Computed values

Q: What does HISS give for magnesium at the zirconium position in baddeleyite (zirconia) (spin state with total moment 1 μB for defect charge +1 and 0 μB for defect charge 0) (remark: the same atoms are lower as another defect; such values missed their lab check)?
A: The E(q = +1, R_eq of q = 0) − E(q = +1, R_eq of q = +1) is 1.37 eV, the Huang–Rhys factor in charge state +1, starting from the geometry of charge state 0 is 30, the effective phonon energy at charge +1, +1/0 configuration coordinate is 41 meV, the E(q = 0, R_eq of q = +1) − E(q = 0, R_eq of q = 0) is 1.68 eV, the Huang–Rhys factor in charge state 0, starting from the geometry of charge state +1 is 33 and the effective phonon energy at charge 0, +1/0 configuration coordinate is 47 meV.

Q: What does GGA-PBEsol give for a single Pd adatom at a close-packed step of Ir(100)?
A: The energy at the lower step edge relative to the terrace is -0.299 eV.

Task: estimate the r2SCAN ΔSCF on r2SCAN+rVV10 geometries result for a C atom (in C4H10AlO; bonded to H, O and 2 C) of the adsorbed product of the step AlMe2(OiPr) → AlMe(OiPr)* + Me* on uncovered (110) face of tungsten (adsorption density 0.88 nm⁻²) (remark: its lab check passed, but had no case like this; the product may have lower forms).
Answer: C 1s core-level binding energy relative to E_F (calibrated against one experimental peak) 286.30 eV

Task: estimate the binary-encounter-Bethe (BEB) theory on G0W0 levels//ωB97X-D3(BJ) result for gaseous PCl2(hmds) (name: (bis(trimethylsilyl)amino)dichlorophosphine) (remark: not checked against measurements).
Answer: k_ion (Maxwellian electrons, k_BT = 2 eV) 8.6e-16 m³/s, k_ion (Maxwellian electrons, k_BT = 3 eV) 7.5e-15 m³/s, k_ion (Maxwellian electrons, k_BT = 5 eV) 5.1e-14 m³/s and k_ion (Maxwellian electrons, k_BT = 10 eV) 2.7e-13 m³/s

Task: estimate the B3LYP-D4/C-PCM result for the aqueous cleavage of the Si-O bond of the silicon oxynitride cluster model Si(NH2)2(OH)-OSiH3 by HF2⁻ with NH4⁺ (with 3 extra water molecules treated explicitly, 1 mol L⁻¹ preassembled etchant, via an associative pathway) (remark: this method missed its lab check; probably overstates the barrier, as another protonated group would leave first).
Answer: free energy difference at 25 °C between the two points that fix the ωB97M-V barrier (upper minus lower) 86.1 kJ/mol

Task: estimate the LAK on r2SCAN geometries result for a Ga atom (bonded to 4 O; 3.51 Å from the defect) at an O vacancy with one H 2.4 Å away (charge -1; as H on metal; the missing O was bonded to 1 In and 2 Ga; the metals nearest to the vacant site are Ga at 1.3 Å, In at 1.9 Å, Ga at 2.2 Å, Ga at 3.6 Å and In at 3.6 Å) in a-InGaO (In:Ga = 1:1) (remark: such values missed their lab check; a learned potential made the glass; metals trap two of the electrons, and in HSE06 such forms are almost never as stable as charge +1).
Answer: gallium-71 quadrupolar coupling C_Q 33.0 MHz

Q: What does PBEsol on HSE06 geometries give for a Si dangling bond (backed by three Si, a model of the Pb1 centre) with P in place of the Si (charge 0; 0.9 Å into the Si from the interface; nearest its centre are P at 0.0 Å, Si at 2.2 Å and Si at 2.3 Å) in a stack of Si4O5N2 on Si(001) (remark: atoms' shifts narrowly missed their lab check; one small model of the interface)?
A: The Si 2p ΔBE due to the defect (initial state, single atom, r = 2.2 Å from the defect centre) is 0.30 eV, the defect-induced ΔE_B(Si 2p) (initial state, one atom 2.3 Å from the defect center, lower of 2 distinct values there) is 0.31 eV, the defect-induced Si 2p core-level binding energy shift (initial-state approximation, single atom at 2.3 Å from the defect centre, higher-valued of 2 groups there) is 0.40 eV, the O 1s ΔBE due to the defect (initial state, single atom, r = 3.0 Å from the defect centre) is -0.05 eV, the O 1s ΔBE due to the defect (initial state, single atom, r = 3.1 Å from the defect centre) is 0.06 eV and the O 1s ΔBE due to the defect (initial state, single atom, r = 3.2 Å from the defect centre) is 0.08 eV.

Q: What does r²SCAN give for N trapped at a vacancy of Ni in Ni3Al (Pm-3m) (N next to 5 Ni) (remark: run without spin, though r2SCAN would give the crystal moments)?
A: The N vibrational energy ħω (lowest of three modes, frozen host lattice) is 57 meV, the N vibrational energy ħω (middle of three modes, frozen host lattice) is 85 meV and the energy of the highest of the three local vibrational modes of N in a frozen host lattice is 85 meV.

Task: estimate the HISS result for an Al2=O• dangling bond near the a-Al2O3/1L MoS2 interface (1.6 Å into the amorphous Al2O3 from interface 1, total charge 0, reaction: O-H + H′2 → O-H′ + HH′) (remark: one path at one site in one model; an end point may not be fully relaxed; not checked against measurements).
Answer: transition-state energy E_TS referenced to the isolated neutral passivated dangling bond and H2(g) 1.69 eV and final-state energy E_FS measured from the neutral passivated site and gas-phase H2 at infinite separation 0.02 eV

Task: estimate the HSE06 on r2SCAN geometries result for an O atom (neighbours Ga at 1.82 Å (which has 4 O), Zn at 1.93 Å (4 O), In at 2.17 Å (4 O); 3.04 Å from the defect) at an O vacancy holding one H (charge 0; as H on metal; the missing O was bonded to 1 In and 2 Zn; nearest metals Zn at 1.7 Å, Zn at 2.0 Å, In at 2.3 Å, Zn at 3.0 Å and Zn at 3.1 Å) in a-In–Ga–Zn–O with cation ratio In:Ga:Zn = 1:1:2 (remark: a learned potential made the glass; this form is never the stable one in HSE06).
Answer: atomic s spin population ρ_s in the PAW sphere 0.012 electrons and n_p↑ − n_p↓ within the atomic PAW sphere 0.107 electrons

Task: estimate the GGA-PBEsol result for a 6-atom Re cluster on bare β-Mo2N(001) (remark: the same calculation in r2SCAN+rVV10 missed its lab check; reactions weren't searched for, so a lower one may exist).
Answer: energy of a surface-bond-breaking form relative to the ground-state intact form -1.08 eV

Task: estimate the r2SCAN on HSE06 geometries result for a defect pair of scandium at the hafnium position and tin at the hafnium position in monoclinic hafnium oxide (charge 0, spin 1/2, about C1 symmetry, nucleus: Sc with 7 O at 2.05 to 2.34 Å, part of the defect, 2.19 Å from the atom with the most spin).
Answer: net spin within the atom's Voronoi cell -0.012 electrons